Calculated properties

Task: estimate the PET-MAD-S 1.6 (machine-learned potential) result for tetragonal K₂SbNbO₆ (P4/mmm) (at 10 GPa).
Answer: volume 12.0 Å³/atom

Q: What does GGA-PBE give for cubic Ga₄PN₃ (P-43m) (at 15 GPa)?
A: The lowest optical phonon at the zone centre (negative if imaginary) is 144.3 cm⁻¹.

Q: What does DFT-LDA give for SnSe (P63/mmc)?
A: The density of states within about 0.2 eV of the Fermi level is 0.181 states/eV per atom, the mean Fermi velocity is 6.233 10⁵ m/s, the shear modulus (Hill average) is 25.03 GPa, the Young's modulus (Hill average) is 65.38 GPa, the Poisson's ratio (Hill average) is 0.306 and the longitudinal speed of sound in a polycrystal is 3.747 km/s.
In the lab, SnSe (Pnma) shows a shear modulus of 9.7 GPa (ultrasonic pulse echo). In the lab, SnSe (α, Pnma) shows a Young's modulus of 39 GPa, a Poisson's ratio of 0.22 and a longitudinal speed of sound of 2717 m/s.

Task: estimate the rev-vdW-DF2 result for MnP-type PdSi (Pnma) (+0.75% biaxial strain in the (001) plane).
Answer: density of states within about 0.2 eV of the Fermi level 0.287 states/eV per atom

Q: What does PET-OMAD-S (machine-learned potential) give for monoclinic Mo₅WN₆ (C2/m)?
A: The lowest optical phonon at the zone centre (negative if imaginary) is 124.2 cm⁻¹.

Q: What does SCAN give for monoclinic NiPtHf₂Si₂ (P2₁/m) (remark: doubtful: it includes the strain energy of another functional's geometry)?
A: The energy of formation is -1.09 eV/atom.

Q: What does revTPSS give for tetragonal NbSiO₄ (I4₁md) (remark: doubtful: a missing or small moment may come from starting with too little spin, or none)?
A: The density of states within about 0.4 eV of the Fermi level is 0.393 states/eV per atom.

Task: estimate the Stillinger-Weber (force field) result for trigonal ordered Hg₀.₅Zn₀.₅S (P3m1).
Answer: volume 22.3 Å³/atom

Q: What does GGA-PBEsol give for rock-salt ZrN (Fm-3m)?
A: The density of states within about 0.2 eV of the Fermi level is 0.334 states/eV per atom and the mean Fermi velocity is 10.19 10⁵ m/s.

Q: What does r²SCAN give for L12 PtNi₃ (Pm-3m) (remark: doubtful)?
A: The mean Fermi velocity is 2.765 10⁵ m/s.

Q: What does r²SCAN+D3(BJ) give for rhombohedral GeAl₂Te₄ (R-3m)?
A: The volume is 27.6 Å³/atom.

Q: What does GGA-PBEsol give for MoSn2 (P6222) (+1.6% biaxial strain in the (0001) plane, other dimensions held)?
A: The energy relative to the unstrained cell is 8.988 meV/atom and the mean in-plane stress, positive in tension is 4.497 GPa.

Q: What does GGA-PBE give for Nd2NiO4 (I4/mmm) (remark: not the ground state; doubtful)?
A: The density of states within about 0.2 eV of the Fermi level is 0.512 states/eV per atom and the spin polarisation near the Fermi level is 49.40 %.

Q: What does RPBE give for monoclinic Sn₃InAu (Cc) (-1.5% uniaxial strain along [001])?
A: The density of states within about 0.2 eV of the Fermi level is 0.402 states/eV per atom.

Task: estimate the WC result for trigonal Al₃Cu₂Ni (P-3m1).
Answer: density of states within about 0.2 eV of the Fermi level 0.218 states/eV per atom

Task: estimate the PBE+U result for Cs2RbVF7 (P4/mbm).
Answer: energy of formation -3.12 eV/atom

Task: estimate the HSE06@PBE result for a sheet of Pt2Se3S.
Answer: computed band gap 2.02 eV

Q: What does PBE+D3(BJ) give for BeCl2 (P-3m1) (+0.8% uniaxial strain along [1-100])?
A: The energy relative to the unstrained cell is 0.287 meV/atom and the uniaxial stress, positive in tension is 0.651 GPa.

Task: estimate the GGA-PBEsol result for hexagonal AlTi₄C₂Sb (P-6m2).
Answer: density of states within about 0.2 eV of the Fermi level 0.417 states/eV per atom

Task: estimate the GGA-PBE result for tetragonal HfGeSi₂O₈ (I-4m2) (+1.6% biaxial strain in the (001) plane).
Answer: computed band gap 1.21 eV

Task: estimate the GGA-PBEsol result for orthorhombic ordered ZrSi₀.₅Ge₀.₅ (Pmn2₁) (-2% biaxial strain in the (001) plane).
Answer: volume 17.3 Å³/atom

Task: estimate the r²SCAN result for triclinic SnSiGe₂O₈ (P-1) (-0.5% biaxial strain in the (001) plane).
Answer: hole mass (harmonic mean over directions) 1.343 m_e, energy relative to the unstrained cell 0.817 meV/atom and mean in-plane stress, positive in tension -2.291 GPa

Task: estimate the GGA-PBEsol result for fluorite-type Sn₂Pt.
Answer: density 10.67 g/cm³, mean distance to the nearest neighbour 2.796 Å, lattice constant a 6.458 Å and mean distance from the Pt site to its 8 nearest neighbours 2.796 Å
As measured, it has a = 6.41 Å (fluorite type).

Task: estimate the rVV10 result for monoclinic PtHfS₄ (P2/m) (+3% biaxial strain in the (100) plane).
Answer: energy relative to the unstrained cell 15.53 meV/atom and mean in-plane stress, positive in tension 3.949 GPa